DFT results

crystal & system & method & remark & result \\
\hline
hydroxylated m-HfO2(-111) (2.3 terminal OH and 2.3 μ-OH per nm²) & band of the torsion of CH3 bonded to Si (one mode per cell) at the reacting site after the step O-H* + SiMe2(NMe2)2 → O-SiMe2(NMe2)* + HNMe2, lateral cell size 1.3 nm² & rev-vdW-DF2 & not checked against measurements; the product may have lower forms; less sure, as it couples to atoms that were held & IIR per cell (E ⊥ surface) 0.6 km/mol \\
H-covered Si(001)-2×1 & band of the Ge-H stretch of GeH2 bonded to two Si (the lower in wavenumber of 2 such; one mode per cell) at the reacting site before the step H* + H* → H2(g) (with both atoms from the first of two neighbouring top atoms that aren't dimerised (SiH-H and GeH-H); each site atom also has an outer H), 2.4 nm² cell & r2SCAN+rVV10 & not checked against measurements; this method's intensities are noisy on Si and Ge, and weak ones by twofold or more & IIR per cell (E ⊥ surface) 8.1 km/mol \\
α-cristobalite SiO2(101) with 4.9 single silanols per nm² & band of the Si-O stretch of OH bonded to Si (the lower in wavenumber of 2 such; one mode per cell) at the reacting site after the step O-SiH2I* + H2O → O-SiH2(OH)* + HI (earlier: SiH2I2 binds at O-H and loses I as HI), 1.6 nm² cell & PBEsol & not checked against measurements; the product may have lower forms & IIR per cell (E ⊥ surface) 19 km/mol \\
β-Si3N4(0001) with 6.0 NH2 and 6.0 NH per nm² & band of the Si-N stretch of NH2 bonded to Si (mixed with the motion of the slab's own bonds; one mode per cell) at the reacting site before the step Mo(CO)6 → Mo(CO)5* + CO, 1.5 nm² cell & PBEsol & not checked against measurements; rough, from few k-points & absolute IR intensity A per cell (E ∥ surface, both directions summed) 11 km/mol \\
fully passivated Ge(100)-2×1 with one OH on each dimer atom along one side of the row and one H on each along the other & band of the bend of OH bonded to Ge (the lower in wavenumber of 2 such; one mode per cell) at the reacting site after the step O-H* + Hf(NEtMe)4 → O-Hf(NEtMe)3* + HNEtMe, lateral cell size 1.3 nm² & PBEsol & not checked against measurements; the product may have lower forms; rough, from few k-points & absolute IR intensity A per cell (E ∥ surface, both directions summed) 250 km/mol \\
OH-terminated α-Al2O3(0001) with 15.3 bridging OH nm⁻² & band of the O-Si stretch of SiH3 bonded to O (mixed with the antisymmetric deformation of SiH3 bonded to O; skeletal bend at Al bonded to six O; one mode per cell) at the reacting site after the step O-H* + SiH3(NSi2H6) → O-SiH3* + disilazane, lateral cell size 1.4 nm² & rev-vdW-DF2 & not checked against measurements; the product may have lower forms & IIR per cell (E ⊥ surface) 3.9 km/mol \\